PBEsol run on Au₂Ag₃Pd₃In₂ (Pm), Pm order with 67% unlike pairs finished: enthalpy of formation = -0.1 eV/atom
rev-vdW-DF2 run on Sn₂ZnF₆ (Immm) (remark: doubtful: it includes the strain energy of another functional's geometry) finished: enthalpy of formation = -2.2 eV/atom
PBE run on ErMnGe3 (P63/mmc) finished: enthalpy of formation = -0.3 eV/atom
r2SCAN run on TiZrC₂ (P6₃mc) (remark: doubtful: it includes the strain energy of another functional's geometry) finished: enthalpy of formation = -0.5 eV/atom
PBE run on LaSc₂S₄Br (P4/mmm) finished: enthalpy of formation = -1.9 eV/atom
PET-OMat-S (machine-learned potential) run on Co₃Pd (P-6m2) finished: enthalpy of formation = 0.1 eV/atom
PBEsol run on Zr2V3Mn (R-3m) finished: enthalpy of formation = -0.1 eV/atom
r2SCAN run on B2 CoFe (remark: doubtful: it includes the strain energy of another functional's geometry) finished: enthalpy of formation = -0.2 eV/atom